Computed values

Q: What does r2SCAN meta-GGA give for CsK₂Pt₂RbTe₄ (C2)?
A: The volume is 35.2 A^3/atom.

Q: What does r2SCAN meta-GGA give for AuCa₂Sr(010) (Pnma) (14.9 Å film)?
A: The γ_surf is 0.47 J m-2.

As measured, bulk SrTa2O6 (orthorhombic, Pnma) has a band gap of 4.4 eV.
Task: estimate the r2SCAN meta-GGA result for the (010) surface of SrTa2O6 (C2/m) (5.8 Å film).
Answer: calculated band gap 4.44 eV

Task: estimate the GAM result for Nb at the Al position (6-fold site) in theta-aluminum oxide (1 in 12) (remark: doubtful: it includes the strain energy of another functional's geometry).
Answer: substitutional energy 3.28 eV

Task: estimate the r2SCAN+rVV10 result for GaMnNiRh(110) (F4̄3m) (4.2 Å film).
Answer: magnetic moment per atom 1.18 μ_B/atom

Task: estimate the HSE06 hybrid DFT result for CaInMg(001) (Pnma) (13.1 Å film) (remark: doubtful: it includes the strain energy of another functional's geometry).
Answer: γ_surf 0.82 J m-2

Q: What does DFT (PBEsol) give for K2Sr2STe2 (Immm)?
A: The K_0 is 23 GPa.

Q: What does HSE06 hybrid DFT give for a (101̄0) slab of AgHfZn (about 13 Å thick (on the ordered crystal's own axes), with Au for the outermost Ag)?
A: The N(E) within ~0.2 eV of E_F is 0.501 states/eV per atom.

Q: What does SCAN+rVV10 give for AuBaPd₂(112̄0) (R3̄m) (9.2 Å film)?
A: The work function is 3.69 eV.

Q: What does HSE06 hybrid DFT give for a neutral vacancy on the Nb sublattice (site 2 of 2) in N₆Nb₅Zr (R32) (48-atom cell)?
A: The N(E) within ~0.4 eV of E_F is 0.211 states/eV per atom.

Q: What does r2SCAN meta-GGA give for CoLaSb₂(100) (P4/nmm) (10.9 Å film)?
A: The work function is 3.96 eV.

Q: What does rVV10 give for Cu₂NiSr (R3m) (remark: doubtful: it includes the strain energy of another functional's geometry)?
A: The E_form is -0.09 eV per atom.

Q: What does HSE06 hybrid DFT give for LaNRu₂Si₂(100) (I4/mmm) (4.1 Å film) (remark: doubtful)?
A: The N(E) within ~0.2 eV of E_F is 0.201 states/eV per atom.

Task: estimate the DFT (PBEsol) result for a neutral Al vacancy (site 1 of 2) in LiHAlPO5 (P-1) (36-atom cell) (remark: doubtful: differences from other cells or methods may come from unequal k-meshes, smearings or other settings).
Answer: largest local magnetic moment (spin contribution) 0.269 Bohr magnetons

Task: estimate the HSE06 hybrid DFT result for AlMoTiW(110) (F4̄3m) (6.6 Å film).
Answer: calculated band gap 0.00 eV

Task: estimate the r2SCAN+rVV10 result for W at the Mo position in MoPdTa₂ (P4/mmm) (1 in 8) (remark: doubtful: it includes the strain energy of another functional's geometry).
Answer: substitutional energy 0.26 eV